First-principles data

Calculations on Sr$_{2}$In$_{2}$Ge$_{3}$ [C2/m, no. 12] with DFT-r2SCAN yield a plasma frequency of 2.13 eV, a rms Fermi velocity of 3.66 ×10⁵ m/s, a resistivity times mean free path of 43.2 ×10⁻¹⁶ Ω m², a lowest plasma frequency of 1.42 eV, a highest plasma frequency of 2.61 eV and a resistivity times mean free path along best axis of 28.8 ×10⁻¹⁶ Ω m².
Calculations on MgIn$_{5}$Ga [P4/mmm, no. 123] with DFT-r2SCAN yield a plasma frequency of 7.80 eV, a rms Fermi velocity of 11.5 ×10⁵ m/s, a resistivity times mean free path of 9.85 ×10⁻¹⁶ Ω m², a lowest plasma frequency of 7.65 eV, a highest plasma frequency of 8.10 eV and a resistivity times mean free path along best axis of 9.21 ×10⁻¹⁶ Ω m².
Calculations on BaZn$_{2}$In$_{2}$ [I4/mmm, no. 139] with DFT-r2SCAN yield a plasma frequency of 5.32 eV, a rms Fermi velocity of 8.41 ×10⁵ m/s, a resistivity times mean free path of 15.1 ×10⁻¹⁶ Ω m², a lowest plasma frequency of 5.08 eV, a highest plasma frequency of 5.43 eV and a resistivity times mean free path along best axis of 14.1 ×10⁻¹⁶ Ω m².
Calculations on CaZn$_{6}$Ga$_{6}$ [Immm, no. 71] with DFT-r2SCAN yield a plasma frequency of 6.21 eV, a rms Fermi velocity of 9.80 ×10⁵ m/s, a resistivity times mean free path of 13.1 ×10⁻¹⁶ Ω m², a lowest plasma frequency of 5.86 eV, a highest plasma frequency of 6.66 eV and a resistivity times mean free path along best axis of 11.6 ×10⁻¹⁶ Ω m².